First-principles data

Sc2Zr2N3 (C2/m), (001) surface, 16.3 Å film / r²SCAN+SOC (remark: doubtful: it includes the strain energy of another functional's geometry) / surface energy 2.1 J/m²
tetragonal Ag2 Cu1 Se4 Sn1(100) slab (I-4), 8.8 Å thick / r²SCAN+D3(BJ) (remark: doubtful: it includes the strain energy of another functional's geometry) / surface energy 0.7 J/m²